Computed values

Compound	Symmetry	Method	Remark	Result
Ge$_{3}$SiTiW	C2, monoclinic	r2SCAN+SOC	-	V/N 15 A^3/atom
Al$_{3}$NiRu$_{2}$	Cmmm, orthorhombic	DFT (LDA)	doubtful: it includes the strain energy of another functional's geometry	heat of formation -0.7 eV/atom